| Compound | System | Method | Remark | Log10 of the rate constant of crossing the barrier in s⁻¹ (from the adsorbed state, 300 °C) | Log10 of the rate constant of crossing the barrier in s⁻¹ (from the adsorbed state, 400 °C) |
|---|---|---|---|---|---|
| SiO2(101) surface (α-cristobalite) bearing 4.9 OH/nm² as single silanols | reaction O-SiMe3* + SiCl4 → O-SiCl3* + SiMe3Cl (inhibitor's displacement; following O-H* + SiMe3(NMe2) → O-SiMe3* + HNMe2; the grafted Si is bonded to one O of the surface), 1.63 nm² simulation cell | transition-state theory on ωB97M-V//r2SCAN+rVV10 | not checked against measurements | -13.9 | -10.3 |